When zinc-blende LiBr is calculated with r2SCAN+rVV10, the largest longitudinal piezoelectric stress coefficient is 0.23 C/m², the largest longitudinal piezoelectric strain coefficient is 10.5 pC/N, the largest longitudinal piezoelectric voltage coefficient is 241.0 mV m/N, the largest piezoelectric shear coefficient is 18.1 pC/N, the hydrostatic piezoelectric coefficient is 0.0 pC/N and the largest coupling of a longitudinal thickness vibration is 3.3 %.